r²SCAN predicts that an interfacial O-vacancy–NH complex at the monoclinic HfO₂(001)/amorphous SiO₂ interface (6.2 Å into the a-SiO₂ from interface 1) (remark: one site in one model; shallow levels aren't counted) has a stable charge across the gap of monoclinic HfO2 of 0.00 e.